Simulation summary

rVV10 run on trigonal PtV3S3Se5 (No. 156) finished: volume = 21 Å³ per atom
r²SCAN run on MgCuCd2Se4 (I-42m) finished: volume = 26 Å³ per atom